- Tl2HgSnI4 [C2/m, monoclinic]: r²SCAN+rVV10 calculated direct gap E_g,dir with spin-orbit coupling included 1.42 eV
- CsTl2CaCl5 [Immm, orthorhombic]: r²SCAN+rVV10 calculated direct gap E_g,dir with spin-orbit coupling included 4.01 eV
- KWO2F3 [Imma, orthorhombic]: r²SCAN calculated direct gap E_g,dir with spin-orbit coupling included 4.46 eV
- AcScO3 [Imma, orthorhombic]: r²SCAN calculated direct gap E_g,dir with spin-orbit coupling included 4.57 eV
- Tl3La2ScTe6 [C2/m, monoclinic]: r²SCAN+rVV10 calculated direct gap E_g,dir with spin-orbit coupling included 1.11 eV
- Pb5TeO8 [P2_1/c, monoclinic]: r²SCAN calculated direct gap E_g,dir with spin-orbit coupling included 2.64 eV
- NaCuHfTeSe2 [Cmcm, orthorhombic]: r²SCAN calculated direct gap E_g,dir with spin-orbit coupling included 0.05 eV
- KHg2InSe4 [I222]: r²SCAN+rVV10 calculated direct gap E_g,dir with spin-orbit coupling included 1.68 eV
- Na2LiBiI6 [R3, rhombohedral]: r²SCAN+rVV10 calculated direct gap E_g,dir with spin-orbit coupling included 2.15 eV
- PbAlCl5 [C2/c, monoclinic]: r²SCAN+rVV10 calculated direct gap E_g,dir with spin-orbit coupling included 2.75 eV
- arsenic triiodide [P-31m, trigonal]: r²SCAN+rVV10 calculated direct gap E_g,dir with spin-orbit coupling included 1.79 eV
- SrAgBiSe3 [P21/m]: r²SCAN+rVV10 calculated direct gap E_g,dir with spin-orbit coupling included 0.67 eV
- ZnInGaTe4 [I-4, tetragonal]: r²SCAN+rVV10 calculated direct gap E_g,dir with spin-orbit coupling included 1.22 eV
- CaAcAsH2 [Cmcm, orthorhombic]: r²SCAN calculated direct gap E_g,dir with spin-orbit coupling included 1.01 eV
- Na2CoAuH6 [P-3m1, trigonal]: r²SCAN calculated direct gap E_g,dir with spin-orbit coupling included 1.49 eV
- SrPbTi2O6 [Amm2]: r²SCAN calculated direct gap E_g,dir with spin-orbit coupling included 2.11 eV